Computed values

We ran r2SCAN on SrLaO₂(O₂) [Cm] and found that its E_f is -2.53 eV atom⁻¹.
When Li₂CdCl₄ (101) [Imma] is calculated with r2SCAN, the surface energy σ is 0.22 J/m^2.
We ran r2SCAN on Al4SiC4 [Pnma] and found that its E_f is -0.20 eV atom⁻¹.
When CuAl (110) [Pm3̄m] is calculated with r2SCAN, the surface energy σ is 0.83 J/m^2.